Calculated properties

r²SCAN gives Ir3Ni3Cd2 intermetallic (No. 47) a K_0 of 192 GPa.

PET-OMAD-S (machine-learned potential) gives Ti4PbC3 (P63/mmc) a K_0 of 160 GPa.

PET-MAD-S 1.6 (machine-learned potential) gives TaW7 intermetallic (No. 12) a K_0 of 222 GPa.

GGA-PBEsol predicts that NbIr2Co (Ama2) has a K_0 of 314 GPa.

MACE-MPA-0 (machine-learned potential) predicts that Pd6Pt intermetallic (No. 12) has a K_0 of 159 GPa.

HSEsol predicts that MoCr4Al intermetallic (No. 216) has a K_0 of 271 GPa.

HSE gives Pd2AsTe (No. 187) a K_0 of 122 GPa.

SevenNet-0 (machine-learned potential) gives the yttrium cobalt platinum silicide Y2CoPt3Si4 (No. 115) a K_0 of 142 GPa.

SevenNet-0 (machine-learned potential) gives the beryllium mercury zinc telluride Be3HgZn3Te7 (No. 160) a K_0 of 46 GPa.

MACE-MPA-0 (machine-learned potential) predicts that the manganese palladium silicide Mn2Pd5Si (No. 55) (remark: not the ground state) has a K_0 of 157 GPa.

SevenNet-0 (machine-learned potential) predicts that SrIrCo intermetallic (No. 74) has a K_0 of 80 GPa.

GGA-PBEsol predicts that Ag2In4BiSbSe4 (C222) has a K_0 of 47 GPa.

PET-OMat-S (machine-learned potential) predicts that Rh2Sn3Pb (Fmm2) has a K_0 of 99 GPa.

r²SCAN gives NbPt2Ni intermetallic (No. 139) a K_0 of 262 GPa.

r²SCAN gives Nb5Co2 (I4/mmm) a K_0 of 189 GPa.

r²SCAN predicts that the nickel copper antimonide Ni2CuSb (No. 123) has a K_0 of 164 GPa.